Calculated properties

antipolar orthorhombic (Pbca) HfO2 with La on 6.25% of the cation sites and Ta on 6.25% of the cation sites, clamped to the polar phase's (001) plane at -2% biaxial strain, in its own lowest orientation, one quasi-random Hf28La2Ta2O64 cell | DFT-r2SCAN (remark: not checked against measurements) | shortest edge of the pseudocubic cell: 4.968 Å | middle edge of the pseudocubic cell: 5.168 Å | longest edge of the pseudocubic cell: 5.258 Å